Simulation summary

Zr₅AgIn₄ (P4/mmm, No. 123), (110) slab, 8.8 Å film; optB88-vdW; density of states within about 0.2 eV of the Fermi level: 1.103 states/eV per atom
ordered Mg₀.₅Cd₀.₅Te (C2/m, No. 12), (010) slab, 10.5 Å film; GGA-PBEsol; calculated band gap: 0.0 eV
Hf₂ZrNi (P4/mmm, No. 123), (110) slab, 6.7 Å film; GGA-PBEsol; density of states within about 0.2 eV of the Fermi level: 1.269 states/eV per atom
MoReS₂Se₂ (Pm, No. 6), 2D sheet, 1 layer; r2SCAN+D3(BJ); cleavage energy: 0.5 J/m²
Sc2Te3 (P-1), neutral Cu interstitial, 30-atom cell; r2SCAN+D3(BJ); calculated widest gap near the Fermi level: 0.506 eV; calculated gap between filled and empty levels: 0.000 eV
La₃PSe₂ (P3̄m1, No. 164); GGA-PBEsol; density of states within about 0.4 eV of the Fermi level: 0.500 states/eV per atom
RbK3Ag2Sb2 (Pm), neutral K vacancy (site 3 of 3), 32-atom cell; vdW-DF (remark: doubtful: the moment doesn't fit the electron count, so bands are partly filled on this k-mesh); net spin moment of the cell: 0.746 μB; largest spin moment on one atom: 0.246 μB
ThTlTe₂Br (P2₁/m, No. 11); HSE06 hybrid DFT; calculated smallest direct gap: 2.080 eV